Calculated properties

With r2SCAN, we obtain for FeNi9Pt2 in P4/mmm a mean density of states in a window of roughly ±0.4 eV centred on E_F of 1.012 states/eV per atom, an electron spin polarization in an energy window around E_F of -67.27 % and a maximum local spin moment of 3.346 μB.
Calculations on Re2SeTa2Te7 in P3m1 (at 4.5 GPa) with rVV10 yield a mean density of states in a window of roughly ±0.4 eV centred on E_F of 0.763 states/eV per atom.
Calculations on ordered PdGe0.25Si0.75 in Cmc21 with r2SCAN yield a mean density of states in a window of roughly ±0.4 eV centred on E_F of 0.254 states/eV per atom.
Calculations on LiMg10Pb in P-62m with PBEsol yield a mean density of states in a window of roughly ±0.4 eV centred on E_F of 0.372 states/eV per atom.